Relaxed structures from a DFT study of NH2 adsorbed on Mo(321) precovered with 1.8 acac per nm²

They can include metastable forms and reference structures, such as a clean host or a free molecule. Learned potentials proposed many of the starting structures, and made any amorphous part.

A slab (C15H23Mo99NO6), relaxed in rev-vdW-DF2 with the first 45 atoms held:
144
Lattice="13.6343 0 0 -5.9991 12.2436 0 0 0 27.5" pbc="T T F"
Mo 0 0 6
Mo 2.363 1.36 6
Mo 4.727 2.721 6
Mo 7.09 4.081 6
Mo 9.453 5.442 6
Mo -1.818 6.802 6
Mo 0.545 8.162 6
Mo 2.909 9.523 6
Mo 5.272 10.883 6
Mo 9.271 0.291 6.841
Mo 11.635 1.652 6.841
Mo 0.364 3.012 6.841
Mo 2.727 4.373 6.841
Mo 5.09 5.733 6.841
Mo 7.453 7.093 6.841
Mo -3.818 8.454 6.841
Mo -1.454 9.814 6.841
Mo 0.909 11.175 6.841
Mo 4.908 0.583 7.683
Mo 7.272 1.943 7.683
Mo 9.635 3.304 7.683
Mo -1.636 4.664 7.683
Mo 0.727 6.025 7.683
Mo 3.09 7.385 7.683
Mo 5.454 8.745 7.683
Mo 7.817 10.106 7.683
Mo -3.454 11.466 7.683
Mo 0.545 0.875 8.525
Mo 2.909 2.235 8.525
Mo 5.272 3.595 8.525
Mo 7.635 4.956 8.525
Mo 9.998 6.316 8.525
Mo -1.272 7.677 8.525
Mo 1.091 9.037 8.525
Mo 3.454 10.397 8.525
Mo 5.817 11.758 8.525
Mo 9.817 1.166 9.366
Mo 12.18 2.526 9.366
Mo 0.909 3.887 9.366
Mo 3.272 5.247 9.366
Mo 5.636 6.608 9.366
Mo 7.999 7.968 9.366
Mo -3.272 9.328 9.366
Mo -0.909 10.689 9.366
Mo 1.454 12.049 9.366
Mo 3.093 0.114 10.217
Mo 5.452 1.478 10.214
Mo 7.805 2.834 10.225
Mo 10.18 4.189 10.216
Mo -1.096 5.558 10.208
Mo 1.266 6.912 10.222
Mo 3.642 8.269 10.216
Mo 5.999 9.634 10.218
Mo -5.282 10.993 10.222
Mo 12.385 0.412 11.044
Mo 1.095 1.757 11.027
Mo 8.188 5.844 11.026
Mo -0.705 8.581 11.044
Mo 1.648 9.928 11.032
Mo 3.47 3.144 11.079
Mo 5.836 4.504 11.05
Mo -3.065 7.215 11.067
Mo 4.02 11.293 11.073
Mo -2.72 10.211 11.85
Mo 7.998 0.703 11.917
Mo 10.365 2.042 11.853
Mo -0.907 3.418 11.91
Mo 1.428 4.762 11.865
Mo 3.812 6.13 11.888
Mo 6.19 7.503 11.922
Mo 8.547 8.862 11.915
Mo -0.363 11.588 11.917
Mo 1.856 7.762 12.737
Mo 3.61 0.988 12.767
Mo 6.015 2.397 12.775
Mo 8.407 3.68 12.753
Mo 10.717 5.052 12.766
Mo -0.508 6.458 12.778
Mo 4.169 9.123 12.796
Mo 6.566 10.539 12.78
Mo -4.674 11.841 12.751
Mo 1.616 2.606 13.538
Mo 3.958 4.045 13.472
Mo 8.739 6.654 13.528
Mo -2.558 8.09 13.461
Mo 4.523 12.167 13.458
Mo 12.889 1.323 13.57
Mo 6.341 5.434 13.59
Mo -0.198 9.502 13.582
Mo 2.175 10.738 13.559
Mo 6.082 0.346 14.244
Mo 8.602 1.489 14.269
Mo 10.908 2.848 14.339
Mo -0.42 4.421 14.27
Mo 2.011 5.572 14.345
Mo 6.657 8.461 14.277
Mo -4.464 9.644 14.267
Mo -2.17 11.019 14.349
Mo 4.344 7.018 14.414
C 0.489 1.984 15.581
C 7.677 6.056 15.571
C 1.031 10.194 15.593
C 1.496 3.052 15.748
C 8.69 7.128 15.719
C 2.055 11.253 15.747
O 7.604 0.347 15.771
C -0.984 2.121 15.825
O 8.225 8.461 15.764
C -0.445 10.33 15.843
H 0.863 1.017 15.938
O -1.506 3.444 15.891
O 1.02 4.373 15.85
H 8.072 5.093 15.913
C 6.215 6.182 15.85
N 2.855 6.756 15.921
O 5.708 7.497 15.948
O -0.962 11.653 15.905
H 1.394 9.249 16.014
H 2.31 7.601 16.119
H 3.041 1.739 16.504
H 3.5 3.452 16.463
H 10.212 5.831 16.537
H -2.957 7.545 16.462
H 4.024 11.668 16.535
H 3.564 9.956 16.597
C 2.667 2.761 16.659
C 9.841 6.858 16.659
C 3.185 10.982 16.713
H 12.386 0.204 16.793
H 6.11 4.247 16.798
H 3.059 6.312 16.823
H -0.701 8.421 16.829
H 11.032 1.343 17.031
C 12.126 1.26 16.956
C 5.753 5.272 16.973
C -0.961 9.478 16.985
H 4.661 5.233 17.057
H -2.056 9.555 17.065
H 2.359 2.875 17.716
H 9.514 7 17.706
H 2.834 11.123 17.753
H 12.562 1.591 17.917
H 6.16 5.63 17.936
H -0.523 9.819 17.941

A slab (C15H23Mo99NO6), relaxed in rev-vdW-DF2 with the first 45 atoms held:
144
Lattice="13.6343 0 0 -5.9991 12.2436 0 0 0 27.5" pbc="T T F"
Mo 0 0 6
Mo 2.363 1.36 6
Mo 4.727 2.721 6
Mo 7.09 4.081 6
Mo 9.453 5.442 6
Mo -1.818 6.802 6
Mo 0.545 8.162 6
Mo 2.909 9.523 6
Mo 5.272 10.883 6
Mo 9.271 0.291 6.841
Mo 11.635 1.652 6.841
Mo 0.364 3.012 6.841
Mo 2.727 4.373 6.841
Mo 5.09 5.733 6.841
Mo 7.453 7.093 6.841
Mo -3.818 8.454 6.841
Mo -1.454 9.814 6.841
Mo 0.909 11.175 6.841
Mo 4.908 0.583 7.683
Mo 7.272 1.943 7.683
Mo 9.635 3.304 7.683
Mo -1.636 4.664 7.683
Mo 0.727 6.025 7.683
Mo 3.09 7.385 7.683
Mo 5.454 8.745 7.683
Mo 7.817 10.106 7.683
Mo -3.454 11.466 7.683
Mo 0.545 0.875 8.525
Mo 2.909 2.235 8.525
Mo 5.272 3.595 8.525
Mo 7.635 4.956 8.525
Mo 9.998 6.316 8.525
Mo -1.272 7.677 8.525
Mo 1.091 9.037 8.525
Mo 3.454 10.397 8.525
Mo 5.817 11.758 8.525
Mo 9.817 1.166 9.366
Mo 12.18 2.526 9.366
Mo 0.909 3.887 9.366
Mo 3.272 5.247 9.366
Mo 5.636 6.608 9.366
Mo 7.999 7.968 9.366
Mo -3.272 9.328 9.366
Mo -0.909 10.689 9.366
Mo 1.454 12.049 9.366
Mo 3.083 0.117 10.219
Mo 5.449 1.48 10.223
Mo 7.819 2.826 10.222
Mo 10.174 4.197 10.21
Mo -1.099 5.56 10.22
Mo 1.273 6.916 10.221
Mo 3.643 8.27 10.221
Mo 5.998 9.627 10.223
Mo -5.285 11.005 10.22
Mo 12.373 0.397 11.031
Mo 5.839 4.497 11.046
Mo 8.2 5.842 11.028
Mo 4.032 11.292 11.043
Mo 1.098 1.782 11.082
Mo 3.477 3.147 11.079
Mo -3.075 7.221 11.064
Mo -0.708 8.59 11.063
Mo 1.663 9.946 11.071
Mo -2.739 10.223 11.845
Mo 8.002 0.677 11.857
Mo 10.366 2.049 11.913
Mo -0.927 3.406 11.877
Mo 1.422 4.783 11.87
Mo 3.811 6.128 11.898
Mo 6.184 7.489 11.915
Mo 8.55 8.864 11.921
Mo -0.38 11.597 11.908
Mo 8.363 3.669 12.744
Mo 3.634 0.968 12.762
Mo 6.031 2.345 12.776
Mo 10.761 5.065 12.794
Mo -0.513 6.406 12.772
Mo 1.837 7.756 12.76
Mo 4.188 9.144 12.787
Mo 6.57 10.498 12.759
Mo -4.7 11.853 12.796
Mo 12.889 1.248 13.543
Mo 1.619 2.665 13.461
Mo 3.923 4.016 13.458
Mo 8.734 6.66 13.531
Mo -2.529 8.088 13.459
Mo -0.233 9.423 13.462
Mo 2.104 10.801 13.458
Mo 6.348 5.416 13.575
Mo 4.52 12.199 13.571
Mo 6.221 0.221 14.279
Mo 8.531 1.516 14.331
Mo 10.857 3.038 14.286
Mo 6.662 8.439 14.282
Mo -4.453 9.639 14.279
Mo -2.203 11.077 14.313
Mo -0.344 4.181 14.354
Mo 1.962 5.659 14.388
Mo 4.363 7.059 14.367
C 11.778 0.613 15.604
C 7.7 6.033 15.609
C 8.684 7.126 15.737
C 10.302 0.73 15.815
C 12.781 1.683 15.758
C 6.234 6.116 15.824
O 8.21 8.458 15.778
O 9.764 2.049 15.902
O -1.343 3.004 15.857
H 8.116 5.074 15.94
O 2.916 6.756 15.904
O 5.714 7.43 15.936
N -1.106 12.02 15.925
O 0.676 5.211 15.975
H 6.159 11.89 15.954
H 4.421 0.58 16.353
H 0.735 0.417 16.496
H 1.11 2.157 16.543
H 10.242 5.87 16.521
H -2.97 7.603 16.482
C 0.31 1.412 16.688
H 6.074 4.153 16.698
C 9.848 6.885 16.67
H -0.758 11.413 16.675
H 4.125 11.053 16.766
H 4.598 5.127 16.867
C 5.696 5.169 16.882
H 2.655 12.055 16.886
C 3.756 12.078 16.907
H 3.295 9.127 16.967
C 2.534 7.166 17.096
C 0.545 5.661 17.204
H -1.537 5.242 17.418
H -0.027 1.46 17.743
C 1.42 6.613 17.73
H 9.52 6.995 17.722
C 3.317 8.286 17.683
H 4.377 8.012 17.797
H 10.082 0.2 17.899
H 6.026 5.493 17.887
C -0.604 5.126 17.99
H -0.486 4.045 18.161
H 2.901 8.611 18.643
H 1.201 6.977 18.733
H -0.696 5.64 18.955

A slab (C15H23Mo99NO6), relaxed in rev-vdW-DF2 with the first 45 atoms held:
144
Lattice="13.6343 0 0 -5.9991 12.2436 0 0 0 27.5" pbc="T T F"
Mo 0 0 6
Mo 2.363 1.36 6
Mo 4.727 2.721 6
Mo 7.09 4.081 6
Mo 9.453 5.442 6
Mo -1.818 6.802 6
Mo 0.545 8.162 6
Mo 2.909 9.523 6
Mo 5.272 10.883 6
Mo 9.271 0.291 6.841
Mo 11.635 1.652 6.841
Mo 0.364 3.012 6.841
Mo 2.727 4.373 6.841
Mo 5.09 5.733 6.841
Mo 7.453 7.093 6.841
Mo -3.818 8.454 6.841
Mo -1.454 9.814 6.841
Mo 0.909 11.175 6.841
Mo 4.908 0.583 7.683
Mo 7.272 1.943 7.683
Mo 9.635 3.304 7.683
Mo -1.636 4.664 7.683
Mo 0.727 6.025 7.683
Mo 3.09 7.385 7.683
Mo 5.454 8.745 7.683
Mo 7.817 10.106 7.683
Mo -3.454 11.466 7.683
Mo 0.545 0.875 8.525
Mo 2.909 2.235 8.525
Mo 5.272 3.595 8.525
Mo 7.635 4.956 8.525
Mo 9.998 6.316 8.525
Mo -1.272 7.677 8.525
Mo 1.091 9.037 8.525
Mo 3.454 10.397 8.525
Mo 5.817 11.758 8.525
Mo 9.817 1.166 9.366
Mo 12.18 2.526 9.366
Mo 0.909 3.887 9.366
Mo 3.272 5.247 9.366
Mo 5.636 6.608 9.366
Mo 7.999 7.968 9.366
Mo -3.272 9.328 9.366
Mo -0.909 10.689 9.366
Mo 1.454 12.049 9.366
Mo 3.095 0.108 10.216
Mo 5.454 1.476 10.209
Mo 7.809 2.833 10.222
Mo 10.181 4.189 10.208
Mo -1.089 5.556 10.21
Mo 1.257 6.911 10.225
Mo 3.638 8.27 10.214
Mo 6.005 9.632 10.215
Mo -5.278 10.992 10.224
Mo 12.39 0.414 11.047
Mo 1.096 1.764 11.034
Mo 5.838 4.501 11.043
Mo 8.182 5.848 11.021
Mo 1.647 9.926 11.021
Mo 3.471 3.133 11.071
Mo -3.064 7.219 11.084
Mo -0.718 8.585 11.063
Mo 4.027 11.291 11.068
Mo 10.37 2.038 11.847
Mo 8.002 0.699 11.915
Mo -0.903 3.426 11.909
Mo 1.452 4.781 11.921
Mo 3.824 6.132 11.85
Mo 6.189 7.506 11.917
Mo 8.568 8.858 11.926
Mo -2.721 10.223 11.862
Mo -0.357 11.588 11.918
Mo 10.666 5.032 12.715
Mo 3.611 0.99 12.773
Mo 6.017 2.393 12.771
Mo 8.399 3.674 12.752
Mo -0.528 6.5 12.783
Mo 1.874 7.766 12.763
Mo 4.158 9.148 12.767
Mo 6.577 10.554 12.777
Mo -4.672 11.844 12.762
Mo 3.97 4.028 13.46
Mo -2.554 8.042 13.549
Mo 4.528 12.18 13.46
Mo 12.902 1.357 13.6
Mo 1.625 2.57 13.574
Mo 6.344 5.416 13.579
Mo 8.73 6.638 13.559
Mo -0.173 9.56 13.568
Mo 2.199 10.748 13.552
Mo 6.09 0.358 14.245
Mo -0.492 4.452 14.237
Mo 6.628 8.497 14.239
Mo 8.614 1.494 14.267
Mo 10.914 2.862 14.342
Mo 2.085 5.552 14.271
Mo -4.458 9.64 14.273
Mo 4.368 6.941 14.354
Mo -2.171 11.031 14.355
N -1.308 6.57 14.869
H -2.131 6.136 15.308
C 0.47 2.054 15.604
C 7.571 6.073 15.562
H -0.719 7.004 15.587
C 1.052 10.196 15.59
O 8.16 8.47 15.74
C 2.078 11.251 15.74
O 7.625 0.346 15.764
C 1.496 3.112 15.76
O 1.05 4.452 15.775
C 6.099 6.226 15.835
C 8.601 7.127 15.764
C -0.421 10.343 15.848
C -1.005 2.189 15.857
O -1.53 3.508 15.908
H 7.934 5.111 15.945
O 5.596 7.553 15.904
O -0.941 11.665 15.903
H 0.842 1.096 15.99
H 1.423 9.236 15.97
H 4.057 11.66 16.51
H 3.004 1.812 16.601
H 3.462 3.528 16.555
H 3.582 9.95 16.586
C 2.625 2.837 16.725
C 3.214 10.98 16.698
H 5.838 4.318 16.82
H 9.989 5.841 16.814
H -3.177 7.572 16.786
H 12.384 0.284 16.851
C 9.611 6.874 16.858
C 12.11 1.339 16.999
C 5.587 5.377 16.98
H -0.58 8.492 16.98
H -2.037 9.523 17.044
C -0.937 9.531 17.021
H 11.014 1.408 17.069
H 4.494 5.466 17.072
H 2.873 11.129 17.741
H 2.273 2.964 17.767
H 9.135 7.02 17.846
H 6.041 5.713 17.931
H 12.54 1.689 17.956
H -0.574 9.978 17.964

A slab (C15H23Mo99NO6), relaxed in rev-vdW-DF2 with the first 45 atoms held:
144
Lattice="13.6343 0 0 -5.9991 12.2436 0 0 0 27.5" pbc="T T F"
Mo 0 0 6
Mo 2.363 1.36 6
Mo 4.727 2.721 6
Mo 7.09 4.081 6
Mo 9.453 5.442 6
Mo -1.818 6.802 6
Mo 0.545 8.162 6
Mo 2.909 9.523 6
Mo 5.272 10.883 6
Mo 9.271 0.291 6.841
Mo 11.635 1.652 6.841
Mo 0.364 3.012 6.841
Mo 2.727 4.373 6.841
Mo 5.09 5.733 6.841
Mo 7.453 7.093 6.841
Mo -3.818 8.454 6.841
Mo -1.454 9.814 6.841
Mo 0.909 11.175 6.841
Mo 4.908 0.583 7.683
Mo 7.272 1.943 7.683
Mo 9.635 3.304 7.683
Mo -1.636 4.664 7.683
Mo 0.727 6.025 7.683
Mo 3.09 7.385 7.683
Mo 5.454 8.745 7.683
Mo 7.817 10.106 7.683
Mo -3.454 11.466 7.683
Mo 0.545 0.875 8.525
Mo 2.909 2.235 8.525
Mo 5.272 3.595 8.525
Mo 7.635 4.956 8.525
Mo 9.998 6.316 8.525
Mo -1.272 7.677 8.525
Mo 1.091 9.037 8.525
Mo 3.454 10.397 8.525
Mo 5.817 11.758 8.525
Mo 9.817 1.166 9.366
Mo 12.18 2.526 9.366
Mo 0.909 3.887 9.366
Mo 3.272 5.247 9.366
Mo 5.636 6.608 9.366
Mo 7.999 7.968 9.366
Mo -3.272 9.328 9.366
Mo -0.909 10.689 9.366
Mo 1.454 12.049 9.366
Mo 3.097 0.12 10.202
Mo 5.454 1.479 10.213
Mo 7.812 2.84 10.224
Mo 10.181 4.194 10.224
Mo -1.098 5.561 10.213
Mo 1.263 6.911 10.225
Mo 3.631 8.278 10.211
Mo 6.003 9.637 10.22
Mo -5.268 10.989 10.214
Mo 12.39 0.412 11.037
Mo 1.108 1.748 11.028
Mo 8.197 5.855 11.042
Mo -0.717 8.578 11.046
Mo 1.65 9.924 11.032
Mo 3.476 3.154 11.075
Mo 5.84 4.506 11.069
Mo -3.076 7.216 11.085
Mo 4.014 11.291 11.07
Mo 6.182 7.49 11.847
Mo 8.007 0.699 11.915
Mo 10.369 2.038 11.854
Mo -0.901 3.417 11.912
Mo 1.427 4.767 11.879
Mo 3.808 6.152 11.904
Mo 8.54 8.867 11.94
Mo -2.725 10.206 11.866
Mo -0.363 11.586 11.912
Mo 1.831 7.773 12.734
Mo 6.563 10.565 12.741
Mo 3.626 0.985 12.772
Mo 6.026 2.359 12.773
Mo 8.418 3.69 12.771
Mo 10.737 5.032 12.754
Mo -0.521 6.462 12.783
Mo 4.225 9.121 12.785
Mo -4.69 11.857 12.753
Mo 1.633 2.612 13.532
Mo 3.977 4.007 13.47
Mo 6.318 5.366 13.463
Mo -2.554 8.128 13.536
Mo 2.182 10.737 13.545
Mo 4.543 12.151 13.451
Mo 12.903 1.317 13.572
Mo 8.667 6.692 13.556
Mo -0.219 9.524 13.581
Mo 6.111 0.327 14.26
Mo 8.616 1.481 14.266
Mo 10.921 2.839 14.332
Mo -0.405 4.416 14.277
Mo 2.001 5.574 14.336
Mo 4.377 7 14.306
Mo 6.66 8.278 14.34
Mo -4.494 9.732 14.299
Mo -2.177 11.117 14.348
O -3.402 8.223 15.474
C 0.541 1.974 15.585
C 1.048 10.161 15.595
C 9.547 7.009 15.67
C 2.082 11.209 15.74
O 7.646 0.308 15.772
C -0.934 2.077 15.817
C 1.531 3.055 15.755
O 7.712 9.488 15.839
C -0.42 10.297 15.843
H 0.931 1.008 15.925
O -1.477 3.389 15.892
O 1.041 4.371 15.85
N 3.086 6.627 15.939
O -0.938 11.618 15.924
H -2.26 5.901 15.955
H 1.412 9.199 15.974
C 8.16 7.107 16.083
H 2.564 7.418 16.333
H 9.904 5.017 16.44
C 10.385 6.005 16.427
C 7.391 8.271 16.402
H 3.103 1.774 16.517
H 3.527 3.498 16.489
H 7.758 6.184 16.512
H 4.073 11.585 16.501
H 3.569 9.885 16.56
C 2.705 2.787 16.673
H 3.36 6.023 16.721
C 3.22 10.919 16.691
H 12.471 0.14 16.751
H -0.661 8.368 16.791
C 12.183 1.187 16.928
H 11.085 1.243 16.988
C -0.948 9.417 16.958
H -2.044 9.454 17.012
H 5.651 9.053 17.404
H -3.105 6.343 17.471
C 6.458 8.328 17.578
H 2.386 2.888 17.728
H 2.888 11.062 17.738
H 6.018 7.34 17.773
H 12.597 1.513 17.9
H -0.532 9.757 17.924
H 7.01 8.644 18.482

A slab (C15H21Mo99O6), relaxed in rev-vdW-DF2 with the first 45 atoms held:
141
Lattice="13.6343 0 0 -5.9991 12.2436 0 0 0 27.5" pbc="T T F"
Mo 0 0 6
Mo 2.363 1.36 6
Mo 4.727 2.721 6
Mo 7.09 4.081 6
Mo 9.453 5.442 6
Mo -1.818 6.802 6
Mo 0.545 8.162 6
Mo 2.909 9.523 6
Mo 5.272 10.883 6
Mo 9.271 0.291 6.841
Mo 11.635 1.652 6.841
Mo 0.364 3.012 6.841
Mo 2.727 4.373 6.841
Mo 5.09 5.733 6.841
Mo 7.453 7.093 6.841
Mo -3.818 8.454 6.841
Mo -1.454 9.814 6.841
Mo 0.909 11.175 6.841
Mo 4.908 0.583 7.683
Mo 7.272 1.943 7.683
Mo 9.635 3.304 7.683
Mo -1.636 4.664 7.683
Mo 0.727 6.025 7.683
Mo 3.09 7.385 7.683
Mo 5.454 8.745 7.683
Mo 7.817 10.106 7.683
Mo -3.454 11.466 7.683
Mo 0.545 0.875 8.525
Mo 2.909 2.235 8.525
Mo 5.272 3.595 8.525
Mo 7.635 4.956 8.525
Mo 9.998 6.316 8.525
Mo -1.272 7.677 8.525
Mo 1.091 9.037 8.525
Mo 3.454 10.397 8.525
Mo 5.817 11.758 8.525
Mo 9.817 1.166 9.366
Mo 12.18 2.526 9.366
Mo 0.909 3.887 9.366
Mo 3.272 5.247 9.366
Mo 5.636 6.608 9.366
Mo 7.999 7.968 9.366
Mo -3.272 9.328 9.366
Mo -0.909 10.689 9.366
Mo 1.454 12.049 9.366
Mo 3.087 0.123 10.22
Mo 5.449 1.483 10.218
Mo 7.821 2.826 10.223
Mo 10.176 4.197 10.21
Mo -1.097 5.556 10.217
Mo 1.275 6.913 10.219
Mo 3.646 8.269 10.219
Mo 6.004 9.627 10.221
Mo -5.275 11.003 10.222
Mo 12.374 0.397 11.03
Mo 5.84 4.498 11.047
Mo 8.201 5.844 11.027
Mo 4.032 11.289 11.043
Mo 1.097 1.783 11.083
Mo 3.474 3.148 11.079
Mo -3.07 7.227 11.066
Mo -0.705 8.585 11.063
Mo 1.665 9.939 11.068
Mo 8.003 0.675 11.86
Mo 10.368 2.046 11.916
Mo -0.926 3.405 11.879
Mo 1.425 4.782 11.869
Mo 3.812 6.129 11.898
Mo 6.187 7.491 11.913
Mo 8.561 8.868 11.927
Mo -2.706 10.246 11.895
Mo -0.354 11.611 11.898
Mo 8.358 3.673 12.739
Mo 3.639 0.993 12.772
Mo 6.022 2.373 12.764
Mo 10.758 5.066 12.791
Mo -0.513 6.401 12.774
Mo 1.837 7.755 12.765
Mo 4.19 9.146 12.786
Mo 6.57 10.503 12.757
Mo -4.719 11.877 12.796
Mo 1.617 2.673 13.465
Mo 3.926 4.024 13.46
Mo 8.738 6.659 13.533
Mo -2.521 8.052 13.478
Mo -0.222 9.396 13.475
Mo 2.117 10.778 13.46
Mo 12.888 1.245 13.551
Mo 6.35 5.422 13.577
Mo 4.518 12.193 13.572
Mo 6.22 0.21 14.215
Mo -2.188 11.044 14.217
Mo 8.506 1.513 14.319
Mo 10.847 3.039 14.278
Mo 6.666 8.446 14.279
Mo -4.467 9.632 14.273
Mo -0.349 4.183 14.356
Mo 1.961 5.659 14.39
Mo 4.362 7.057 14.37
C 11.767 0.614 15.603
C 7.701 6.04 15.603
C 8.69 7.133 15.737
C 10.291 0.723 15.808
C 12.766 1.687 15.761
C 6.234 6.129 15.827
O 8.214 8.463 15.778
O 9.746 2.041 15.88
O -1.36 3.009 15.853
H 8.113 5.083 15.94
O 2.916 6.752 15.908
O 5.717 7.443 15.933
O 0.675 5.208 15.977
H 6.151 11.894 15.956
H 0.721 0.426 16.506
H 1.098 2.162 16.542
H 10.24 5.876 16.534
H -2.972 7.609 16.503
C 0.295 1.422 16.692
H 6.074 4.171 16.715
C 9.845 6.891 16.681
H 4.132 11.057 16.784
H 4.602 5.148 16.887
C 5.7 5.189 16.893
H 3.246 9.145 16.945
H 2.65 12.043 16.889
C 3.751 12.079 16.91
C 2.525 7.173 17.093
C 0.544 5.659 17.206
H -1.534 5.22 17.424
H -0.041 1.475 17.746
C 1.413 6.618 17.729
H 9.506 6.998 17.729
C 3.292 8.31 17.667
H 4.357 8.057 17.776
H 10.072 0.217 17.897
H 6.036 5.52 17.894
C -0.599 5.117 17.995
H -0.469 4.038 18.169
H 2.876 8.636 18.627
H 1.188 6.989 18.727
H -0.695 5.633 18.957
